Simulation summary

PBEsol gives PtNi6Ge [P-6m2] (spins alternating (0001) planes) a near-Fermi-level density of states (DOS, window half-width ≈ 0.2 eV) of 1.526 states/eV per atom, an electron spin polarization in an energy window around EF of -39.33 %, a maximum local spin moment of 0.300 μ_B and an E − E(FM start) of 0.00 meV per Ni atom.

HSE06 predicts that BaCu4As2 [R-3m] has a near-Fermi-level density of states (DOS, window half-width ≈ 0.2 eV) of 0.130 states/eV per atom.

PBEsol gives Ti2V2C3 [R-3m] a near-Fermi-level density of states (DOS, window half-width ≈ 0.2 eV) of 0.751 states/eV per atom.

r2SCAN gives La2Ni3ZnSb4 [P-4m2] (remark: doubtful: the average over energy may be far from the value at the Fermi level itself, and can even change the other way) a near-Fermi-level density of states (DOS, window half-width ≈ 0.2 eV) of 0.369 states/eV per atom.

r2SCAN predicts that LaCoGe3 [I4mm] (+2% biaxial strain in the (001) plane) has a near-Fermi-level density of states (DOS, window half-width ≈ 0.2 eV) of 0.392 states/eV per atom, an elastic strain energy of 8.920 meV atom⁻¹ and an average in-plane stress (σxx + σyy)/2 (tensile > 0) of 3.791 GPa.

PBEsol gives Hf5Ir [Cmmm] (at 4 GPa) a near-Fermi-level density of states (DOS, window half-width ≈ 0.2 eV) of 1.222 states/eV per atom.

AM05 predicts that Ta5WCo4 [P4/mmm] (remark: doubtful) has a near-Fermi-level density of states (DOS, window half-width ≈ 0.2 eV) of 1.097 states/eV per atom.

PBEsol gives LaPt2Sn2 [P4/nmm] a near-Fermi-level density of states (DOS, window half-width ≈ 0.2 eV) of 0.557 states/eV per atom.

OFR2 gives MnCo2In [Fm-3m] (on the lattice of MnCo2Al) a near-Fermi-level density of states (DOS, window half-width ≈ 0.2 eV) of 0.548 states/eV per atom, a mean magnitude of the group velocity on the Fermi surface of 2.452 10⁵ m/s, an electron spin polarization in an energy window around EF of 61.26 % and a maximum local spin moment of 2.703 μ_B.

HSE06 gives Au8Ag [I4/mmm] (+1% uniaxial strain along [110]) (remark: doubtful) a near-Fermi-level density of states (DOS, window half-width ≈ 0.2 eV) of 0.242 states/eV per atom.

r2SCAN-L gives Mo4GaGeC2 [P-6m2] a near-Fermi-level density of states (DOS, window half-width ≈ 0.2 eV) of 0.553 states/eV per atom.

HISS gives YIrAl [P-62m] (on the lattice of UIrAl) a near-Fermi-level density of states (DOS, window half-width ≈ 0.2 eV) of 0.581 states/eV per atom.